Computed values

1. Hf4TiN5 (space group No. 87): vdW-DF3-opt2 (remark: doubtful: it includes the strain energy of another functional's geometry) enthalpy of formation -1.97 eV atom⁻¹
2. Ti7Sn4 (space group No. 166): r²SCAN+D3(BJ)-ATM enthalpy of formation -0.38 eV atom⁻¹
3. YZrP2 (space group No. 166): r²SCAN+SOC (remark: doubtful: it includes the strain energy of another functional's geometry) enthalpy of formation -1.71 eV atom⁻¹
4. Rh2ZnIn5 (space group No. 84): DFT-r2SCAN enthalpy of formation -0.39 eV atom⁻¹
5. CsK3Hf4Te8 (space group No. 160): BEEF-vdW enthalpy of formation -0.82 eV atom⁻¹
6. BaSrSi (space group F-43m): DFT-PBEsol enthalpy of formation -0.32 eV atom⁻¹
7. MgZnO2 (space group No. 59): RPA@r²SCAN (remark: doubtful: it includes the strain energy of another functional's geometry) enthalpy of formation -2.35 eV atom⁻¹
8. NbV2C2 (space group R-3m): DFT-HSE06 (remark: doubtful: it includes the strain energy of another functional's geometry) enthalpy of formation -0.65 eV atom⁻¹
9. HfTi5NbN7 (space group Imm2): mBEEF (remark: doubtful: it includes the strain energy of another functional's geometry) enthalpy of formation -1.70 eV atom⁻¹
10. La3RhZn3SnGe (space group P-6): DFT-r2SCAN enthalpy of formation -0.71 eV atom⁻¹
11. GeSiO4 (space group No. 14): MACE-MPA-0 (machine-learned potential) enthalpy of formation -2.27 eV atom⁻¹
12. W4Rh5Zn (space group No. 123): DFT-r2SCAN enthalpy of formation -0.23 eV atom⁻¹
13. Cs2AgCoI6 (space group No. 164): DFT-HSE06 enthalpy of formation -0.91 eV atom⁻¹
14. Y3Rh2AuIn3 (space group No. 189): WC (remark: doubtful: it includes the strain energy of another functional's geometry) enthalpy of formation -0.78 eV atom⁻¹
15. Y2Pd5SiGe (space group P4mm): r²SCAN+SOC enthalpy of formation -0.93 eV atom⁻¹
16. Fe3Co2Pd (space group No. 123): DFT-PBEsol enthalpy of formation -0.01 eV atom⁻¹
17. HfPd5Al (space group No. 123): PET-MAD-S 1.6 (machine-learned potential) enthalpy of formation -0.77 eV atom⁻¹
18. gallium niobate (space group No. 30): SevenNet-l3i5 (machine-learned potential) enthalpy of formation -2.21 eV atom⁻¹
19. TiNbCAs (space group No. 187): rMS-RPBEl (remark: doubtful: it includes the strain energy of another functional's geometry) enthalpy of formation -0.86 eV atom⁻¹
20. IrRh8 (space group No. 139): PET-OMAD-S (machine-learned potential) enthalpy of formation -0.01 eV atom⁻¹
21. Ta2MoAl8Ni (space group P3m1): DFT-r2SCAN enthalpy of formation -0.30 eV atom⁻¹
22. ruthenium monoboride (space group No. 109): WC (remark: doubtful: it includes the strain energy of another functional's geometry) enthalpy of formation -0.30 eV atom⁻¹
23. SrZnOTe (space group No. 36): DFT-PBEsol enthalpy of formation -1.60 eV atom⁻¹
24. WMo2SSe5 (space group No. 8): r²SCAN+D3(BJ) enthalpy of formation -0.76 eV atom⁻¹